Computed values

crystal; space group; system; method; ionisation energy [eV]
PbCdBr4 (110) surface; P2/c, No. 13; -; r²SCAN+rVV10; 6.94
forsterite (Mg2SiO4); Pnma; (010) surface; r²SCAN; 5.84
Sr2IrTaO6 (101) surface; P21/c, No. 14; -; r²SCAN; 3.64
NaCuO2 (sodium cuprate(III)); P21/c, No. 14; (100) slab; r²SCAN+U+rVV10; 6.02
ZnO2; Pa-3; (100) surface; r²SCAN; 5.38
RbTh2P3; P-3m1; (0001) surface; r²SCAN+rVV10; 1.67
KSc2AsS2; P-3m1; (01-14) surface; r²SCAN+rVV10; 3.84
SrCa2Sn3Te6 (01-14) surface; P-3m1, No. 164; -; r²SCAN+rVV10; 4.29